The (110) surface of GeTe2 (I-42d) (12.4 Å film) was studied in HSE06 (remark: doubtful: it includes the strain energy of another functional's geometry), where its surface energy equals 0.38 J/m².
Within LDA, the Ba2AgSi (11-20) surface (#160) (9.1 Å slab) (remark: doubtful: it includes the strain energy of another functional's geometry) is found to have a surface energy of 0.72 J/m².
the BaSrPt (110) surface (#216) (10.5 Å slab) was studied in sX-LDA (remark: doubtful: it includes the strain energy of another functional's geometry), where its surface energy equals 0.49 J/m².
the Y5SiSe5 (100) surface (#12) (6.1 Å slab) was studied in LDA (remark: doubtful: it includes the strain energy of another functional's geometry), where its surface energy equals 1.51 J/m².